formula	space group	case	theory	remark	result
O vacancy filled by one H in amorphous In-Ga-Zn oxide, In:Ga:Zn atomic ratio 3:1:1	-	averaged across sites	r²SCAN	a learned potential made the glass; not checked against measurements; the RPA puts such levels lower in energy; leaves out sites that trap nothing, so probably too deep for the whole film; some of its traps are shallow in r2SCAN, and may ionise in a larger cell	(1-/1+) charge transition level below the CBM -1.20 eV; energy of the conduction band minimum relative to the (+1/-1) transition level, after any downhill hop at each charge -1.31 eV
interstitial H in amorphous In-Zn oxide (In:Zn = 1:1)	-	162-atom sample no. 1, Fermi level at the conduction band minimum, against ½H2	r²SCAN	a learned potential made the glass; the activation energy is too high, to judge by measurements	formation energy of the most stable site plus percolation barrier for migration, charge +1 -0.19 eV
cubic BN (boron nitride)	F-43m	Na dopant on a B site, q = +1, S = 3/2, without phonon–carrier scattering, n_def = 1×10²⁰ cm⁻³	PBEsol (partly with r2SCAN force constants) + T-matrix and Boltzmann transport	the same calculation in r2SCAN missed its lab check on dopants that give free carriers; the defect's scattering is probably a little low; leaves out scattering by the defect's spin or reorientation; from a small supercell, whose images affect the defect strongly	200 K lattice thermal conductivity 484 W/m-K; 400 K lattice thermal conductivity 296 W/m-K; 600 K lattice thermal conductivity 250 W/m-K
monoclinic gallium(III) oxide	-	Mn interstitial migration, path: the lowest for long-range travel along one line, charge +2	PBEsol	not checked against measurements	migration energy ΔEm 0.59 eV
bare Cu(111)	-	RuO4 adsorbed on a full inhibitor layer of acetylacetone (enol) (bound by Hacac → C5H7O2* + ½ H2; 2.7 per nm²), less one molecule per cell,, 1.48 nm² cell	transition-state theory on r2SCAN+rVV10	not checked against measurements; the inhibitors move aside, over an unknown barrier; with estimated vibrations	Arrhenius activation energy Ea,des for desorption of the intact molecule, T = 250 °C 4.03 eV; log₁₀ of the Arrhenius prefactor for desorption of the intact molecule, in s⁻¹, at 250 °C 17.0; log10 k_des (k_des in s⁻¹) for desorption of the intact molecule at 150 °C -31.0; log10 k_des (k_des in s⁻¹) for desorption of the intact molecule at 250 °C -21.8; log10 k_des (k_des in s⁻¹) for desorption of the intact molecule at 350 °C -15.6
underdense amorphous InGaZnO4 of density 5.24 g/cm³	-	O atom (bonded to 2 Ga and 1 Zn; 2.88 Å from the defect) at interstitial H (charge +1; as a hydroxyl; nearest metals Ga at 2.5 Å, Ga at 2.6 Å, Zn at 2.6 Å, In at 2.7 Å and Ga at 2.9 Å)	HSE06 on r2SCAN geometries	such values missed their lab check; a learned potential made the glass	¹⁷O quadrupole coupling constant (C_Q) 6.12 MHz
Sn adsorbed on free-standing monolayer 1T-SnS2	-	-	dielectric-dependent range-separated hybrid r2SCAN	such values missed their lab check	(1+/2+) charge transition level above the VBM 1.81 eV; (1+/2+) charge transition level below the CBM 1.77 eV; (+2/+1) charge transition level relative to the vacuum level -6.21 eV
bare Ru(0001)	-	reaction MoO2Cl* → MoO2* + Cl* (further dissociation; following MoO2Cl2 → MoO2Cl* + Cl*; the grafted Mo is bonded to three Ru of the surface), 1.01 nm² cell	r2SCAN+rVV10	not checked against measurements	net energy change on reaction, ΔE 0.29 eV; ΔE to the best-site product found 0.23 eV
the reaction Mo((CH3)3CN)2(N(CH3)2)2* → Mo((CH3)3CN)2(N(CH3)2)* + N(CH3)2* on Si-terminated Mo3Si(110)	-	-	RPBE//rev-vdW-DF2	this method puts whole depositions too far uphill	ΔrE for separately adsorbed species -1.06 eV
P-doped amorphous SiO2 (PSG) with eight Si atoms for every P atom (simulation cell Si32P4O74)	-	one Ar atom	r2SCAN on r2SCAN+rVV10 geometries	not checked against measurements; the glass is a bond-switching model	median permeation activation energy EP (5 cells, maximum along the most favorable pathway through the glass, measured from the free gas) 1.27 eV; median diffusion activation energy ED (5 cells, maximum along the most favourable pathway through the glass, measured from the most stable site) 1.32 eV
a-SiO2 with a surface OH coverage of 4.1 per nm²	-	reaction [C7H17NO2Si]H* + Ru(EtCp)2 → [C7H17NO2Si]Ru(EtCp)* + EtCpH (Ru(EtCp)2 = bis(ethylcyclopentadienyl)ruthenium) at a full inhibitor layer of (3-aminopropyl)triethoxysilane (bound by APTES + H* → SiC7H18NO2* + C2H6O; 1.4 per nm²), less one molecule per cell,, A = 1.45 nm² per cell	rev-vdW-DF2//r2SCAN+rVV10	not checked against measurements; one patch of a glass that a learned potential made; other bonds change too; the slab has a lower form	energy change of reaction from isolated reactants to adsorbed products 0.57 eV
gaseous CHF3	-	name: trifluoromethane	ωB97M-V//ωB97X-D3(BJ)	-	energy of the optimised cation relative to the vertically ionised molecule -0.89 eV